DFT results

With r2SCAN, we obtain for AcOCl (space group P4/nmm) a total magnetic moment per atom of 0.00 μB/atom. With r2SCAN, we obtain for La2AlRhO6 (space group P21/m) a total magnetic moment per atom of 0.00 μB/atom. With HSE06+D3, we obtain for Ti6TeS14 (space group No. 148) a total magnetic moment per atom of 0.00 μB/atom. With r2SCAN+rVV10, we obtain for La3AlC3 (space group Pmma) a total magnetic moment per atom of 0.00 μB/atom. Calculations on Sc5La3O12 (space group No. 6) with HSE06 yield a total magnetic moment per atom of 0.00 μB/atom. With r2SCAN+rVV10, we obtain for PtTb6Br10 (space group No. 2) (remark: 4f moments left out) a total magnetic moment per atom of 0.00 μB/atom. With r2SCAN+rVV10, we obtain for VGaZn2Li4S8 (space group No. 5) a total magnetic moment per atom of 0.00 μB/atom. Calculations on ZrScCuBa3O7 (space group No. 129) with r2SCAN yield a total magnetic moment per atom of 0.00 μB/atom. Calculations on orthorhombic MgSiN2 (space group No. 33) with HSE06 yield a total magnetic moment per atom of 0.00 μB/atom. Calculations on Pd6B (space group No. 15) with r2SCAN yield a total magnetic moment per atom of 0.00 μB/atom. Calculations on RuGa2Al4 (space group Cmcm) with r2SCAN yield a total magnetic moment per atom of 0.00 μB/atom. With r2SCAN, we obtain for CaPt (space group Cmcm) a total magnetic moment per atom of 0.00 μB/atom. With r2SCAN+rVV10, we obtain for Zn2GeSiAs4 (space group I-4) a total magnetic moment per atom of 0.00 μB/atom. Calculations on CoMnNb (space group No. 74) with r2SCAN yield a total magnetic moment per atom of 0.00 μB/atom. With r2SCAN, we obtain for Cd2Hg4Hf6Sc15B36 (space group No. 12) a total magnetic moment per atom of 0.00 μB/atom. Calculations on EuKF4 (space group No. 62) with r2SCAN (remark: the magnetic order is undecided) yield a total magnetic moment per atom of 1.00 μB/atom.